* rock-salt AlN, ε$_{biax}$ = +0.5% in the (001) plane: LC-ωPBE calculated energy gap 11.5 eV [expt.: unstrained AlN (adamantine, P63mc): band gap = 6.2 eV (300 K)]
* K1 N1 O3 (R3m): DFT-PBEsol calculated energy gap 3.0 eV
* Mo2 S1 Se1 Te2 (R3m): DFT (LDA) (remark: doubtful: it includes the strain energy of another functional's geometry) E$_{form}$ -0.5 eV/atom
* As3 Ga4 In1 P2 (R3m): HLE17 directionally averaged hole effective mass (harmonic mean) 0.128 m_e